Simulation summary

According to RPBE//rev-vdW-DF2, MoF4* dissociation to MoF3* + F* at the (110) surface of molybdenum (remark: this method puts whole depositions too far uphill) has a ΔEr (each adsorbed species calculated separately) of -0.23 eV.

According to LAK on r2SCAN geometries, an O atom (neighbours Ga at 1.86 Å (which has 4 O), Ga at 1.92 Å (4 O), Ga at 1.99 Å (5 O); 2.9 Å from the defect) at an O vacancy (charge +1; the missing O was bonded to 3 Ga; nearest metals Ga at 1.7 Å, Ga at 2.0 Å, Ga at 2.3 Å, Ga at 3.3 Å and Ga at 3.3 Å) in amorphous Ga2O3 (remark: a learned potential made the glass; this form is never the stable one in HSE06) has a local s spin magnetization inside the PAW sphere of 0.007 electrons and a p contribution to the atom's net spin in its projector augmented-wave (PAW) sphere of 0.049 electrons.

According to r2SCAN, a free-standing 3.1 nm thick (111) film of Cu (Fm-3m) (15 atomic layers, with 9 F atoms/nm² adsorbed in an ordered layer on the top face) (remark: not checked against measurements) has an E_ads per F atom (vs. ½ F2, negative = exothermic, ZPE excluded) of -2.97 eV.

According to ωB97M-V/C-PCM//B3LYP-D4, the aqueous cleavage of the Si-O bond of Si(C3H7)(OH)2-OSiH3 (a cluster model of a low-k film or a silane's monolayer) by F⁻ (explicit solvation by 3 further H2O, 1 mol dm⁻³ etchant, by an associative mechanism) (remark: this method missed its lab check; the change with temperature is unreliable) has a base-10 logarithm of the per-bond Eyring rate in s⁻¹ at 80 °C and an etchant concentration of 1 mol L⁻¹ of 1.7.

At the scalar-relativistic r2SCAN level, an isolated system of one neutral arsenic atom and one neutral mercury atom (lowest-energy electronic state found) shows a highest occupied molecular orbital (HOMO) energy at r = 0.8 Å of -2.86 eV, a highest occupied molecular orbital (HOMO) energy at r = 0.9 Å of -5.80 eV, a highest occupied molecular orbital (HOMO) energy at r = 1 Å of -6.13 eV, a highest occupied molecular orbital (HOMO) energy at r = 1.1 Å of -5.79 eV, a highest occupied molecular orbital (HOMO) energy at r = 1.2 Å of -5.55 eV and a highest occupied molecular orbital (HOMO) energy at r = 1.3 Å of -5.37 eV.

At the r2SCAN level, the Al adatom on Al-terminated fluorite AuAl2(111) (most stable termination, unreconstructed) (remark: not checked against measurements; this ideal face wouldn't be stable in equilibrium) shows an E_f,eff (300 °C, stoichiometric bulk reference) of 0.07 eV.

According to r2SCAN on r2SCAN+rVV10 geometries, a surface Co atom (bonded to 9 Co, and to I of the adsorbate; level with the adsorbate-free surface's top heavy atom; one of 6 alike) beside reacted SiH2I2 (split into SiH (on Co), H (on Co) and 2 × I (on Co)) on bare Co(0001) surface (coverage 1.19 × 10¹⁴ cm⁻²) (remark: other products may be lower) has a Bader effective charge of cobalt in the ground state of 0.04 e, a Bader charge on Co in the core-hole state, including the charge of the hole of -0.06 e, a ground-state μ_spin(Co) of 1.81 Bohr magnetons, a local spin moment of Co in the presence of the core hole of 0.50 Bohr magnetons and a full span of initial-state Co 2p3/2 XPS shifts within the set of like atoms (highest − lowest) of 0.09 eV.

At the transition-state theory on CCSD(T)//PBE0-D3(BJ) level, the gas-phase reaction Zr(OEt)4 → Zr(OH)(OEt)3 + C2H4 (remark: not checked against measurements) shows a log10 k∞ (s⁻¹) at 200 °C of -16.8, a log10 k∞ (s⁻¹) at 300 °C of -11.3 and a log10 k∞ (s⁻¹) at 400 °C of -7.4.

At the LDA level, a 4-layer stack of InSe in AbbA BaaB AccA CaaC stacking (stacking order: bottom → top, anions: uppercase) (remark: not checked against measurements) shows a valence band edge referenced to the upper vacuum level of -5.573 eV and a vacuum-aligned CBM (top-side vacuum reference) of -4.875 eV.

According to RPBE//rev-vdW-DF2, EtCpH adsorbed on Rh(211) (EtCpH: 1-ethylcyclopentadiene) (remark: the same calculation in rev-vdW-DF2 missed its lab check on binding energies) has a harmonic-oscillator adsorption free energy at 10 Pa, 200 °C of 0.12 eV, a harmonic-oscillator adsorption free energy at 10 Pa, 300 °C of 0.41 eV and a harmonic-oscillator adsorption free energy at 10 Pa, 400 °C of 0.70 eV.

At the ωB97M-V//r2SCAN+rVV10 level, HCN adsorbed on hydroxylated α-Al2O3(0001) with 15.3 × 10¹⁴ bridging OH per cm² (adsorbed as the whole molecule, 0.73 per square nanometre) (remark: not checked against measurements) shows an electronic adsorption energy ΔE_ads, exothermic negative of -0.41 eV.

According to rev-vdW-DF2, an ordered monolayer of the amine C10H6F17N (R-NH2 → RNH2*, R = 1H,1H,2H,2H-perfluorodecyl) on clean (-111) surface of monoclinic HfO2 (packing density 3.44 molecules/nm², 3 per supercell) has a number of gauche torsions along the tails, Ng of 3 per cell, an average number of bonds between adsorbate and surface, Nb of 1 per molecule and an average N–Hf bond length (molecule–surface) of 2.39 Å.